{"compound": "PbSSe₂Sn₂", "space_group": "P3̄m1, #164", "method": "PET-OMat-S (machine-learned potential)", "shear modulus (VRH average) [GPa]": 23.37, "E_VRH [GPa]": 60.50, "elastic stiffness constant C11 [GPa]": 77.99, "elastic stiffness constant C12 [GPa]": 27.98, "elastic stiffness constant C13 [GPa]": 40.41, "elastic stiffness constant C33 [GPa]": 67.31}
{"compound": "Al₂GaIn₃N₆", "space_group": "P3m1, #156", "system": "neutral vacancy on the nitrogen sublattice (V_N) (next to 4 Al), 36 atoms per supercell, pure elements as reference", "method": "DFT-PBE", "formation energy [eV]": 4.4}
{"compound": "2H-carborundum", "space_group": "P6₃mc, #186", "system": "(101̄0)-oriented surface, H-terminated 5.4 Å slab", "method": "DFT-PBE", "IP [eV]": 5.1}
{"compound": "InP₂S₇Tl", "space_group": "C2, #5", "system": "germanium at the phosphorus position (Ge_P), 16.7% Ge-doped", "method": "DFT-PBEsol", "remark": "doubtful", "total spin magnetic moment of the cell [μB]": 0.000, "highest spin moment of any atom [μB]": 0.000}
{"compound": "Ag₂Au₂La₃Sn₄", "space_group": "Imm2, #44", "method": "PET-MAD-S 1.6 (machine-learned potential)", "Γ-point frequency of the computational cell's topmost phonon branch [cm⁻¹]": 172.3, "mixing energy relative to La₃Ag₄Sn₄ and La₃Au₄Sn₄ in the C2/m structure [meV per atom]": 0.028}
{"compound": "TaSiAs", "space_group": "P4/nmm", "system": "Nb substituting for Ta, 1 in 8", "method": "DFT (LDA)", "remark": "doubtful: it includes the strain energy of another functional's geometry", "substitution energy [eV]": -0.3}
{"compound": "CHf₂N", "space_group": "R3̄m, #166", "system": "(112̄0)-oriented surface, 4.8 Å thick film", "method": "DFT-r2SCAN", "electronic density of states near the Fermi level (within about 0.2 eV) [states/eV per atom]": 0.466}
{"compound": "C16 Al₂Cu", "system": "(101)-oriented surface, 7.5 Å thick film", "method": "PET-OMat-S (machine-learned potential)", "E_surf [J/m^2]": 1.1}
{"compound": "copper chromium disulfide", "space_group": "R3m, #160", "system": "(112̄0)-oriented surface, 6.9 Å thick film", "method": "vdW-DF2", "highest spin moment of any atom [μB]": 3.080}
{"compound": "C₂HfNb", "space_group": "R3̄m, #166", "system": "(101̄0)-oriented surface, 3.7 Å thick film", "method": "DFT-PBE", "remark": "doubtful: it includes the strain energy of another functional's geometry", "E_surf [J/m^2]": 2.8}
{"compound": "MoReS₂Te₂", "space_group": "Cm, #8", "method": "PBE+D3(BJ)", "average interlayer spacing [angstrom]": 6.600}
{"compound": "MnHgSeTe", "space_group": "P3m1", "system": "(11-20) surface, 6.6 Å film", "method": "DFT (LDA)", "remark": "not the ground state", "magnetization M [Bohr magnetons per atom]": 1.2}